Computed values

optB88-vdW predicts that a two-dimensional (2D) nanosheet of Sb2S3 has a conduction-band effective mass of 0.21 mₑ.
LDA gives Na2HCl in R-3m, no. 166 a conduction-band effective mass of 0.50 mₑ.
PBE predicts that Mg2Zn3O5 in R3m has a conduction-band effective mass of 0.23 mₑ.
PBEsol gives Ti2SiN4 in Cc a conduction-band effective mass of 1.62 mₑ.
r2SCAN gives Ge3Si3N8 in Cc, no. 9 (at 20 GPa) a conduction-band effective mass of 0.44 mₑ.
PBE predicts that CSnO4 in P21, no. 4 has a conduction-band effective mass of 0.49 mₑ.
PBE predicts that Sr4ScNbS8 in C2/m (remark: doubtful: the gap is so narrow that the bands may be inverted) has a conduction-band effective mass of 0.28 mₑ.
PBEsol gives MgZnHgTe3 in Imm2 a conduction-band effective mass of 0.07 mₑ.
optB88-vdW gives KH2PO3S in Cm (+1% biaxial strain in the (010) plane) a conduction-band effective mass of 0.46 mₑ.
PBEsol predicts that ZrSi3O8 in P-4m2, no. 115 ((001)-plane biaxial strain: +3%) has a conduction-band effective mass of 0.68 mₑ.
r²SCAN+D4 gives Cu2AlGaO4 in Imm2, no. 44 ((001)-plane biaxial strain: -1%) a conduction-band effective mass of 0.59 mₑ.
PBE gives K3Cl2Br in P-3m1 a conduction-band effective mass of 0.38 mₑ.